Computed values

Q: What does PBE+D3(BJ) give for GeSnSe4 [P-3m1] (remark: without LO-TO splitting)?
A: The highest-frequency Γ mode without LO–TO splitting is 271 cm⁻¹.

Q: What does PBEsol+D3(BJ) give for Li8S3O [Pm-3m] (+2.25% biaxial strain in the (001) plane)?
A: The mean atomic volume is 13.3 A^3/atom.